Calculated properties

Calculations on a neutral V_Ti center in Al3TaTi2 (Cmmm) (36-atom simulation cell) with r²SCAN+D3(BJ) yield a density of states N(E) averaged over approximately EF ± 0.4 eV of 0.660 states/eV per atom.
With r²SCAN+SOC, we obtain for a neutral C_i center in AgYMg2 (F-43m) (32-atom simulation cell) a density of states N(E) averaged over approximately EF ± 0.4 eV of 0.477 states/eV per atom.